DFT results

solid Co(C9H18N)4 (C9H18N has SMILES CC(C)(C)C(=[N-])C(C)(C)C), molecular crystal, space group P-1, 2 formula units per primitive cell
functional: rev-vdW-DF2
Co-N bond length (avg.): 1.784 angstrom
minimum intermolecular H–H distance: 2.12 angstrom
minimum intermolecular C–C distance: 3.46 angstrom
nearest C–H distance between neighboring molecules: 2.92 angstrom